First-principles data

With DD-r²SCANH with spin-orbit coupling, we obtain for sulvanite Cu3NbS4 (P-43m) a calculated E_gap of 2.83 eV.

Calculations on manganese bromide (P-3m1, no. 164) with DFT-r2SCAN yield a density ρ of 4.23 g/cm3 and a cohesive energy of 3.20 eV atom⁻¹. Measurements on it find a density of 4.385 g/cm³ (CdI2 type, 298 K, pycnometry in toluene) and a cohesive energy of 209.4 kcal/mol (CdI2 type).

Calculations on lead titanium technetium oxide (Pb2TiTcO6) (Pm, no. 6) with DFT-r2SCAN yield a density ρ of 8.65 g/cm3 and a cohesive energy of 5.38 eV atom⁻¹.

With DFT-r2SCAN, we obtain for Mn3NaGe4O12 (Im-3, no. 204) (remark: the magnetic order is undecided) a magnetic moment of 0.23 μ_B/atom.

Calculations on EuKGeS4 (P21, no. 4) with DFT-PBE yield a formation enthalpy of -1.13 eV atom⁻¹.

Calculations on palladium titanium oxide (PdTi2O6) (P-31m, no. 162) with r²SCAN+rVV10 yield a density ρ of 4.77 g/cm3, a signed distance to the hull of all other phases (positive above) of 189 meV atom⁻¹ and a cohesive energy of 5.72 eV atom⁻¹.

Calculations on lutetium tungsten osmium silicide (Lu2WOs5Si2) (P4/mbm, no. 127) with DFT-PBE yield a calculated E_gap of 0.00 eV.

Calculations on praseodymium cobalt oxide (Pr4Co2O9) (P2, no. 3) with r²SCAN+U (remark: 4f moments left out) yield a highest magnetic moment on any atom of 2.94 μ_B.

Calculations on lithium calcium iron nitride (LiCa2FeN2) (P42/mcm, no. 132) with DFT-HSE06 yield a calculated E_gap of 1.43 eV.

With DFT-PBE, we obtain for beta-Fe2O5P (I41/amd, no. 141) a magnetic moment of 0.00 μ_B/atom.

With DFT-r2SCAN, we obtain for Mn2GeO6 (P21) a highest magnetic moment on any atom of 2.43 μ_B and a magnetisation μ0M of 0.00 T.

With DFT-HSE06, we obtain for cesium lutetium zinc sulfide (CsLuZnS3) (Cmcm, no. 63) a calculated Eg (direct) of 3.79 eV.

With r²SCAN+rVV10, we obtain for ZnCN2 (Fdd2) a formation enthalpy of -0.13 eV atom⁻¹.

Calculations on cesium magnesium iodide (Cs2MgI4) (I4/mmm, no. 139) with HSEsol yield a formation enthalpy of -1.49 eV atom⁻¹.

With r²SCAN+rVV10, we obtain for cesium copper selenide (CsCu3Se2) (C2/m, no. 12) a cell volume per atom of 21.1 Å3/atom.

Calculations on SrAu2Sn2 intermetallic (P4/nmm, no. 129) with DFT-r2SCAN yield a rigidity modulus of 10 GPa and an E of 28 GPa.

With DFT-PBE, we obtain for CuAl3O6 (R3) a bulk modulus of 211 GPa.

With DFT-HSE06, we obtain for potassium magnesium antimonide (KMgSb) (P4/nmm, no. 129) a calculated E_gap of 1.87 eV.

Calculations on Tl2P2S6 (Immm, no. 71) with DFT-HSE06 yield a calculated Eg (direct) of 2.66 eV.

Calculations on orthorhombic barium disilicate with DFT-r2SCAN yield a clamped-ion permittivity ε∞ computed with the r2SCAN functional of 2.63.

Calculations on Nb4Ir7Si6 (Im-3m) (no spin) with DFT-PBE yield a cell volume per atom of 15.0 Å3/atom.

With DFT-r2SCAN, we obtain for Li2GeSi (P4/mmm) a cell volume per atom of 14.6 Å3/atom.

With DFT-r2SCAN, we obtain for ordered In0.5Al0.5P (Cm, no. 8) a clamped-ion permittivity ε∞ computed with the r2SCAN functional of 8.30.

Calculations on Sr2AsF (P21/c, no. 14) with DFT-r2SCAN yield a cell volume per atom of 25.8 Å3/atom.

With r²SCAN+rVV10, we obtain for potassium silver bromide (K3AgBr4) (Pm-3m, no. 221) a cell volume per atom of 31.6 Å3/atom.

Calculations on ytterbium iron silicide (YbFe2Si2) (I4/mmm, no. 139) with DFT-r2SCAN yield a highest magnetic moment on any atom of 2.44 μ_B, a magnetisation μ0M of 0.66 T, a magnitude of the spin polarisation of the Fermi-level density of states of 50 % and an energy by which FM order is favored over the best competing order of 5 meV per magnetic atom.

Calculations on Hf2Co7 intermetallic (Fmmm, no. 69) with DFT-r2SCAN yield a density ρ of 11.05 g/cm3, a signed distance to the hull of all other phases (positive above) of 23 meV atom⁻¹, a cohesive energy of 5.29 eV atom⁻¹ and a DOS at EF of 0.92 per eV per atom.

With DFT-HSE06, we obtain for Rb2HfO2F2 (I4/mmm) a calculated Eg (direct) of 5.25 eV and a density ρ of 5.65 g/cm3.

Calculations on LuWOs2 (Pm-3m) with DFT-r2SCAN yield a formation enthalpy of 0.00 eV atom⁻¹.

With DFT-HSE06, we obtain for cesium barium strontium iodide (Cs2BaSrI6) (P21/c, no. 14) a calculated E_gap of 5.10 eV.

Calculations on Co2PO4F (C2/c, no. 15) with r²SCAN+U+rVV10 yield a formation enthalpy of -2.04 eV atom⁻¹.

Calculations on sodium titanium selenide (Na2TiSe3) (C2/m, no. 12) with HSE06+D3 yield a magnetic moment of 0.00 μ_B/atom.